DFT results

crystal & symmetry & functional & E$_{coh}$ per atom [eV atom⁻¹] & measured \\
\hline
Se$_{2}$Br & C2/m & AFQMC & 2.212 & - \\
KAgH$_{2}$ & R3m & AFQMC & 1.829 & - \\
InBrI$_{2}$ & Cm & AFQMC & 2.409 & - \\
ordered Rb$_{0.5}$K$_{0.5}$Br & Fm$\bar{3}$m & AFQMC & 3.085 & - \\
B3 beryllium selenide & - & AFQMC & 4.085 & cohesive energy 725 kJ/mol (heats of formation) \\
AlS & Fmm2 & AFQMC & 4.363 & - \\
CaS2 & C2/c & AFQMC & 4.173 & - \\
SnTeS4 & P2/m & AFQMC & 3.131 & - \\
tricopper arsenide (Cu$_{3}$As) & Pm$\bar{3}$m & AFQMC & 3.030 & - \\
InB2AlN4 & I-4 & AFQMC & 5.461 & - \\
SrMg2TeO6 & R-3 & AFQMC & 4.706 & - \\
CdI2-type silicon disulfide & - & AFQMC & 4.262 & SiS2 (Ibam): cohesive energy 4.21 eV per atom (heats of formation) \\